r2SCAN+rVV10 gives antipolar orthorhombic (Pbca) HfO₂ doped with 6.25 cat.% Ba, charge-compensated by oxygen vacancies on 3.12% of the O sites (coherent with the (001) plane of the polar phase at 0% biaxial strain, in its own most stable orientation, one SQS supercell (Hf₃₀Ba₂O₆₂)) an ECN(Ba) of 7.1, a mean Ba bond length of 2.629 Å, an ECN(Hf) of 6.5, a mean Hf bond length of 2.128 Å, an ECN(O) of 3.2 and a mean O bond length of 2.128 Å.
r2SCAN+rVV10 predicts that perovskite SrTiO₃ with 6 Sr replaced by Ba and 6 Ti by Hf in a supercell of 8 formula units (one quasirandom arrangement, vanishing stress tensor, sp. gr. Cm) (remark: not checked against measurements) has an effective co-ordination number of barium of 11.5, a maximum displacement of barium atoms from their ideal sites of 0.09 Å, a mean hafnium–ligand distance of 2.074 Å, a shortest nearest-neighbour bond length at Hf sites of 2.037 Å, an effective co-ordination number of hafnium of 6 and a maximum displacement of hafnium atoms from their ideal sites of 0.04 Å.